First-principles data

## the gas-phase dissociative electron attachment e⁻ + HC3N → C2H⁻ + CN, parent molecule: cyanoacetylene
ωB97M-V//ωB97X-D3(BJ) results
remark: not checked against measurements
thermodynamic threshold (T = 0 K): 3.75 eV

## gas-phase dissociative ionization e⁻ + RuMe(CO)2 → RuMe(CO) + CO⁺ + 2 e⁻
PBE0-D3(BJ)//ωB97X-D3(BJ) results
remark: not checked against measurements
thermodynamic threshold (T = 0 K): 15.78 eV

## gas-phase dissociative electron attachment e⁻ + AlMe(OMe) → Al(OMe) + CH3⁻
CCSD(T)//ωB97X-D3(BJ) results
remark: not checked against measurements
thermodynamic threshold (T = 0 K): 1.28 eV

## the gas-phase dissociative electron attachment e⁻ + MgCp(NHMe) → Mg(NHMe) + Cp⁻
PBE0-D3(BJ)//ωB97X-D3(BJ) results
remark: not checked against measurements
thermodynamic threshold (T = 0 K): 1.70 eV

## dissociative (e,2e) ionization of gas-phase IrO2(OH) to OH⁺ and neutral IrO2
CCSD(T)//ωB97X-D3(BJ) results
remark: not checked against measurements; some of this molecule's thresholds have a large triples correction
thermodynamic threshold (T = 0 K): 16.50 eV

## gas-phase dissociative electron attachment e⁻ + SnEt2Cl → SnEtCl⁻ + C2H5
B2GP-PLYP-D3(BJ)//ωB97X-D3(BJ) results
remark: not checked against measurements
thermodynamic threshold (T = 0 K): -0.02 eV

## ion-pair production in the gas phase (e + XeF4 → XeF3⁺ + F⁻ + e)
ωB97M-V//ωB97X-D3(BJ) results
remark: not checked against measurements
thermodynamic threshold (T = 0 K): 9.61 eV

## the gas-phase dissociative electron attachment e⁻ + ZrF3 → ZrF2 + F⁻
CCSD(T)//ωB97X-D3(BJ) results
remark: not checked against measurements; a ground state's spin is unsure
thermodynamic threshold (T = 0 K): 3.63 eV

## gas-phase dissociative ionization e⁻ + c-C5H10 → C5H9 (SMILES [CH]1CCCC1) + H⁺ + 2 e⁻, parent molecule: cyclopentane
CCSD(T)//ωB97X-D3(BJ) results
thermodynamic threshold (T = 0 K): 17.69 eV

## gas-phase dissociative ionization e⁻ + PdH(acac) → Pd(acac)⁺ + H + 2 e⁻, acac: acetylacetonato
B2GP-PLYP-D3(BJ)//ωB97X-D3(BJ) results
remark: not checked against measurements
thermodynamic threshold (T = 0 K): 9.74 eV

## the gas-phase dissociative ionization e⁻ + AlCl3(AsH3) → AlCl3 + AsH3⁺ + 2 e⁻
B2GP-PLYP-D3(BJ)//ωB97X-D3(BJ) results
remark: not checked against measurements
thermodynamic threshold (T = 0 K): 10.35 eV

## dissociative ionization of gaseous SiCl(NH3) into Si(NH3) + Cl⁺ + 2 e⁻ by electron impact
CCSD(T)//ωB97X-D3(BJ) results
remark: not checked against measurements
thermodynamic threshold (T = 0 K): 17.12 eV